First-principles data

HSE06 gives missing O atom with H added, near the boundary of amorphous SiO₂ on amorphous InGaZnO₄ (model 2) (a-InGaZnO₄ side of interface 1, d = 3.2 Å) (remark: one site in one model; one charge is only metastable; the passivant doesn't stay bonded at the defect; includes a wider rearrangement of the stack; an unsure charge correction; this method missed its lab check) a transition level above valence band of amorphous InGaZnO4 (+3/+2) of 4.01 eV.